Crystal  System  Method  Remark  BE(Hf 4f7/2) relative to E_vac of the surface prior to adsorption (single-line experimental calibration) [eV]
hydroxylated monoclinic HfO2(-111), with 2.3 terminal OH and 2.3 bridging OH per nm²  surface Hf atom (bonded to 6 O; 2.1 Å below the adsorbate-free surface's top heavy atom) beside reacted Ta(NtBu)(NEt2)3 (turned into C16H40N4Ta (with H from the slab, on O)), coverage 0.57 per nm²  HSE06 ΔSCF on r²SCAN+rVV10 geometries  its lab check passed, but had no case like this; its calibration, in a metal, may not carry over; other products may be lower; less sure, as electrons probably drifted into a level that the hole pulls down; less sure for a transition metal in a compound  21.48